Calculated properties

With r2SCAN+rVV10, we obtain for one Al atom on substrate-free graphene with a V6 hole (one C6 ring removed) and one H attached to each of its 6 rim atoms (where it lands, in a periodic sheet of 72 atoms) a work function (on the atom's side) of 4.10 eV. Calculations on the aqueous reaction HF + H10N6Si4 (SMILES N1[SiH]2N[SiH]3N[SiH]1N[SiH](N2)N3) → H11FN6Si4 (SMILES N[SiH]1N[SiH]2N[SiH](F)N[SiH](N1)N2) (undissociated molecules at 1 mol/L in pure water, no explicit solvent) with DLPNO-CCSD(T)/CBS//B3LYP-D4 plus ωB97M-V/SMD solvation (remark: checked against only a few measurements; the continuum hydrates HF too weakly) yield a Gibbs energy of reaction at 25 °C of -138.2 kJ/mol. Calculations on the reaction SiClN(CH3)2* → SiN(CH3)2* + Cl* on Si-terminated C49-TiSi2(021) (axes a < c < b) with rev-vdW-DF2 (remark: not checked against measurements) yield a reaction energy (each species adsorbed separately) of -0.47 eV. With DD-PBE0 on HSE06 geometries, we obtain for the (H_i–N_O) defect complex in monoclinic zirconia [P21/c, #14] (charge -1, spin 1/2, on the O site with 3 Zr at a mean 2.09 Å, about C1 symmetry, nucleus: Zr with 7 O at 2.05 to 2.30 Å, 5.77 Å from the atom with the most spin) (remark: not checked against measurements; this charge is never the stable one) a quadrupole coupling eQVzz/h of ⁹¹Zr of -24.9 MHz. Calculations on an unsupported ultrathin film of alpha-phase Al2O3 (corundum, R-3c) consisting of 6 cation layers parallel to (11-20) (indexed on a 4.8 × 4.8 × 13.0 Å cell, with 4 H2O taken up on each face per 36 Å² cell) with one-shot HSE06 on r2SCAN+rVV10 orbitals and geometries (remark: not checked against measurements; some molecules are loosely bound and turn easily; sensitive to the arrangement of H; the k-mesh can miss a band edge) yield an ionisation energy (face with the higher vacuum level) of 7.40 eV, an ionisation energy (face with the lower vacuum level) of 6.87 eV, an electron affinity (face with the higher vacuum level) of 1.32 eV, an electron affinity (face with the lower vacuum level) of 0.80 eV and a calculated band gap (counting any surface states) of 6.1 eV. With LC-ωPBE-D3(BJ)/SMD//B3LYP-D4, we obtain for aqueous-phase NH3 attack on a GeH(GeH3)2–H cluster representing germanium with cleavage of the Ge–H bond (3 further explicit waters, etchant at 1 mol/L, direct path with no adduct) (remark: this method missed its lab check; ωB97M-V's barriers for Ge and SiGe are far above those from measured etch rates) a Gibbs energy barrier at 25 °C (largest rise from the reactants or any minimum reached first) of 175.4 kJ/mol and a log10 of the Eyring rate per bond in s⁻¹ (25 °C, 1 mol/L of etchant) of -17.9. Calculations on the reaction [C6H4N3]* + Hf(NMe2)4 → NMe2* + [C6H4N3]Hf(NMe2)3 (Hf(NMe2)4 = tetrakis(dimethylamido)hafnium) at a full inhibitor layer of benzotriazole (bound by benzotriazole + OH* → C6H4N3* + H2O; 2.1 per nm²), less one molecule per cell, on amorphous SiO2 with 4.1 OH per nm² (1.45 nm² cell, gas at 10 Pa) with transition-state theory on rev-vdW-DF2//r2SCAN+rVV10 (remark: not checked against measurements; one patch of a glass that a learned potential made; the reference layer relaxed to a lower form; the slab has a lower form; with estimated vibrations) yield a Arrhenius activation energy of desorption of the gaseous product (250 °C) of 1.27 eV and a log10 of the rate constant of desorption of the gaseous product in s⁻¹ (250 °C) of 7.3. With r2SCAN+rVV10//rev-vdW-DF2, we obtain for SiH3SiH2 adsorbed on Si-terminated tetragonal MoSi2(112) precovered with 16.9 Si per nm² (1.24 nm² cell) (remark: the same calculation in rev-vdW-DF2 missed its lab check on clean surfaces; the surface itself rearranges; the layer rearranges into a lower form than its reference; the layer has a lower arrangement that the search missed) a formation energy (against SiH4(g) and H2(g)) of -1.08 eV and a change in adsorption energy from the clean surface (positive if weaker) of -0.12 eV. With r2SCAN, we obtain for N on O's site next to interstitial H in wurtzite ZnO [P63mc] (charge 0, Cs symmetry, atom: the defect's H, with 1 N as neighbours) an on-site force constant (stiffest axis, with all other atoms held) of 37.7 eV/Å², an on-site force constant (middle axis, with all other atoms held) of 2.28 eV/Å², an on-site force constant (softest axis, with all other atoms held) of 2.04 eV/Å² and a harmonic zero-point energy with H less that with D of 83 meV. With LDA on r2SCAN+rVV10 geometries, we obtain for a free-standing (001) film of 3 cation layers cut from anatase (I41/amd) TiO2 (bare) (remark: not checked against measurements) a surface energy (mean of both faces) of 1.3 J/m² and a magnitude of the difference between its faces' vacuum levels of 0.00 eV. With r2SCAN, we obtain for F on O's site in tetragonal PbTiO3 [P4mm] (on the 1b site with 1 Ti neighbours at a mean 1.76 Å) a distance from the F atom to its nearest neighbour, Ti (charge 0) of 2.02 Å and a displacement of the F atom from the lattice site (charge 0) of 0.07 Å. With dielectric-dependent range-separated hybrid r2SCAN, we obtain for Os adatom on free-standing monolayer 2H-MoTe2 a most stable charge with Fermi level in mid gap of 0.00 e, a highest stable charge of 1 e and a lowest stable charge of -1 e. Calculations on SiICH3 adsorbed on Cu(111) with rev-vdW-DF2 (remark: some starts fell apart, so it may be short-lived) yield a shortest bond from adsorbate I to surface Cu of 2.73 Å, a longest C-H bond length within the adsorbate of 1.11 Å, a C-Si bond length within the adsorbate of 1.89 Å and a Si-I bond length within the adsorbate of 2.58 Å. Calculations on the gas-phase reaction TeBr2 → TeBr + Br with ωB97M-V//PBE0-D3(BJ) (remark: spin-orbit coupling is treated only roughly) yield a bond dissociation enthalpy at 298 K of 187.7 kJ/mol, a Gibbs energy of reaction at 298 K and 1 bar of 154 kJ/mol, a Gibbs energy of reaction at 500 K and 1 bar of 130 kJ/mol and a Gibbs energy of reaction at 700 K and 1 bar of 106 kJ/mol. Calculations on the gas-phase dissociation AcOEt → OEt + CH3CO (parent molecule: ethyl acetate) with CCSD(T)//ωB97X-D3(BJ) (remark: not checked against measurements; a structure keeps a stray imaginary mode) yield a bond dissociation energy at 0 K of 4.25 eV. Calculations on V_O defect in the interface region of a-HfO2 on a-InGa3Zn2O8 (1.4 Å into the amorphous InGa3Zn2O8 from interface 1) with HISS (remark: one site in one model; a metastable level in HSE06; includes a wider rearrangement of the stack; the same calculation in HSE06 missed its lab check) yield a transition level above valence band of amorphous InGa3Zn2O8 (+1/0) of 2.44 eV.